Simulation summary

At the r²SCAN+rVV10 level, the etch step (*Si)GeBr3 + HCl(g) → *SiH + GeBr3Cl(g) (HCl breaking the last Ge-Si back bond) on H/Si(111) at a coverage of one H on every top-layer Si atom (1.15 nm² cell) (remark: its k-points omit Γ, so the gap may be too wide) shows an E_HOMO − E_vac of the slab before reaction of -5.66 eV, a lowest unoccupied level of the slab relative to the vacuum level before reaction of -4.23 eV and a slab HOMO energy vs. vacuum after reaction, with any gas-phase product removed of -5.05 eV.
According to r²SCAN+rVV10, the etch step (*O)Si(OH)3 + H3PO4(g) → *OH + Si(OH)3(OPO(OH)2)(g) (H3PO4 breaking the last Si-O back bond; once the site has reacted with 2 H2O) on amorphous SiO2 with a surface OH density of 4.1 nm⁻² (at the Si that starts bonded to O at 1.61, O at 1.61, O at 1.63 and O at 1.65 Å, whose 1.63 Å bond breaks, 1.45 nm² cell) (remark: one patch of a glass that a learned potential made; one site of one small amorphous model; the surface is metastable, as it has a lower form) has a slab HOMO energy vs. vacuum after reaction, with any gas-phase product removed of -8.00 eV, a position of the slab's lowest empty electronic level after the step and loss of any gaseous product (vacuum level set to zero) of -1.55 eV and a change in perpendicular dipole moment per cell from the starting surface to the end of the step (positive towards the vacuum, any evolved gas removed) of 0.15 e Å.